{"compound": "tetragonal Bi2Ca2SrBaO", "space_group": "I4mm", "method": "hybrid DFT (HSE06)", "mean electron effective mass [m_e]": 0.20}
{"compound": "monoclinic Al2SeSCl2", "space_group": "Pm", "system": "+2.4% [010] uniaxial strain", "method": "rev-vdW-DF2", "mean electron effective mass [m_e]": 0.33}
{"compound": "rhombohedral As2S2Se", "space_group": "R3m", "method": "HSE06+D3", "mean electron effective mass [m_e]": 0.20}
{"compound": "Mg3Cd2Zn3O8", "space_group": "Cm", "system": "at 12 GPa", "method": "DFT (r2SCAN)", "mean electron effective mass [m_e]": 0.29}